Computed values

Compound	Case	Theory	Shortest interfacial F-Se bond, adsorbate F to substrate Se [Å]
atomic F on free-standing single-layer MoSe2	coverage 0.66 per nm²	r2SCAN+rVV10	1.98